Simulation summary

r2SCAN+rVV10 predicts that Al₂SeS (R3m, No. 160) has a directionally averaged hole effective mass (harmonic mean) of 0.583 m_0. PW91 gives Zn₄SnSiO₈ (C2/m, No. 12) (lattice parameters set to Cd₄SnSiO₈ values) (remark: doubtful) a directionally averaged hole effective mass (harmonic mean) of 1.778 m_0. SCAN gives a nanosheet of Sn₄S₂SeTe (remark: doubtful: it relaxed to a cell whose proportions differ from the given one's by over 8%) a directionally averaged hole effective mass (harmonic mean) of 0.343 m_0. PBE gives laffittite (AgHgAsS₃) ((001)-plane biaxial strain: +1%) a directionally averaged hole effective mass (harmonic mean) of 1.198 m_0, an energy difference ΔE with respect to the unstrained lattice of 0.872 meV/atom and a mean in-plane stress σ∥ (positive = tensile) of 0.708 GPa. PBEsol predicts that Sr₂ZrTiO₆ (P4mm, No. 99) (under 4 GPa) (remark: doubtful) has a directionally averaged hole effective mass (harmonic mean) of 1.279 m_0. rev-vdW-DF2 predicts that Sn₂Ge₂SeS₂Te (Pm, No. 6) (uniaxial strain ∥ [001]: +1.6%) has a directionally averaged hole effective mass (harmonic mean) of 0.420 m_0, an energy difference ΔE with respect to the unstrained lattice of 0.812 meV/atom and a tension-positive uniaxial stress of 0.703 GPa. r2SCAN+D3(BJ) gives InBAsP (Pmn2₁, No. 31) a directionally averaged hole effective mass (harmonic mean) of 0.217 m_0. PBEsol predicts that ZnTiBr₆ (R3̄, No. 148) has a directionally averaged hole effective mass (harmonic mean) of 0.590 m_0. PBE gives a nanosheet of WMoS₄ (-1.5% in-plane biaxial strain) a directionally averaged hole effective mass (harmonic mean) of 0.526 m_0, an energy difference ΔE with respect to the unstrained lattice of 7.207 meV/atom and an avg. in-plane σ2D (tension > 0) of -2.705 N/m. PBEsol gives Li₂GeO₃ (Cmc2₁, No. 36) (remark: doubtful) a directionally averaged hole effective mass (harmonic mean) of 2.780 m_0. LDA gives RbGaH₄ (I4̄m2, No. 119) ([001]–[110] shear strain: +3%) a directionally averaged hole effective mass (harmonic mean) of 0.863 m_0, an energy difference ΔE with respect to the unstrained lattice of 0.066 meV/atom and a tangential stress of 0.060 GPa. PBEsol gives NaLiB2H8 (Amm2) a directionally averaged hole effective mass (harmonic mean) of 1.299 m_0. PBE predicts that LuScSi2O7 (C2) has a directionally averaged hole effective mass (harmonic mean) of 2.858 m_0. PBE predicts that CdHgZn₂S₄ (P3m1, No. 156) has a directionally averaged hole effective mass (harmonic mean) of 0.323 m_0. PBEsol+U gives SrCaTi2O6 (I-42m) (remark: doubtful) a directionally averaged hole effective mass (harmonic mean) of 1.874 m_0. PBE+D4 predicts that Cs₄ClBr₃ (Cmmm, No. 65) ((001) biaxial strain, ε∥ = -1.5%, ε⊥ = 0) (remark: doubtful) has a directionally averaged hole effective mass (harmonic mean) of 1.562 m_0.